Calculated properties

According to r2SCAN+rVV10, Cl6 Li2 Sn1 in P3̄1m has an electron density-of-states effective mass of 0.96 m_e, a conduction-band effective DOS at 300 K of 2.4e+19 per cm³, an energy separation between the two lowest conduction bands of 3.54 eV, an effective mass of holes of 3.3 m_e, a hole DOS mass mdh of 7.3 m_e and a Nv at 300 K of 4.9e+20 per cm³.
At the r2SCAN+U shifted to the HSE06 gap level, BaIn2CrF8 in P-1 shows a long-wavelength index of refraction of 1.64, an ion-clamped dielectric constant of 2.68, a real part of the complex refractive index at 589 nm of 1.67, a static electronic birefringence of 0.080, a refractive-index anisotropy at 589 nm of 0.095 and an Abbe number Vd of 31.
At the r²SCAN level, YbMn2As2 in P-3m1 shows a Vzz at the Mn nucleus of -1.25 ×10²¹ V/m², a manganese electric field gradient (EFG) asymmetry parameter of 0.00, an abs(CQ) for Mn of 9.94 MHz, a highest-frequency Mn NQR line of 2.98 MHz, a Vzz at the As nucleus of -0.33 ×10²¹ V/m² and an arsenic electric field gradient (EFG) asymmetry parameter of 0.00.
According to r²SCAN, Au2 Cu1 Zn6 in C2/m has an interband part of Im ε(ω) at a photon energy of 3 eV of 8.7 and an interband part of Im ε(ω) at a photon energy of 5 eV of 3.9.
According to r²SCAN, Cu1 Pd3 Te6 in R3 has a bulk modulus B of 76 GPa.
At the r²SCAN level, Al2 In1 Pd3 in P4/mmm shows a cell volume per atom of 15 Å³/atom.
According to r²SCAN, H1 O6 Sr1 Te1 V1 in P2₁/c has a cell volume per atom of 14 Å³/atom.
According to r²SCAN, Co4 Ni2 Y3 in P6̄m2 has a spontaneous magnetization of 0.12 T and a spin polarization P at the Fermi energy of 52 %.